Calculated properties

Formula & Symmetry & Method & Formation enthalpy [eV per atom] \\
\hline
Re3FeB4 & Pm & r²SCAN & -0.18 \\
BSF & Amm2 & rVV10 & -1.52 \\
PbBeGe$_{2}$P$_{4}$ & I$\bar{4}$, no. 82 & MS0 & 0.08 \\
ZnCd$_{4}$Mg$_{2}$Te$_{7}$ & R3m, no. 160 & PBEsol & -0.50 \\